DFT results

| formula | space group | system | theory | result |
|---|---|---|---|---|
| NbSeF9 | R3 | - | r2SCAN+rVV10 | hole polaron level above the VBM 4.54 eV; hole self-trapping energy 1.87 eV |
| PbGe53 | F-43m | - | r2SCANh | ρ 5.45 g/cc; formation energy with respect to competing phases 17 meV per atom |
| Cs4Zr5O12 | P-3m1 | - | r2SCAN+rVV10 | ρ 5.50 g/cc; formation energy with respect to competing phases 43 meV per atom; E_coh per atom 6.35 eV/atom |
| Li3BiZn2O6 | Fddd | (103) surface | r2SCAN+rVV10 | E_surf 0.97 J m-2 |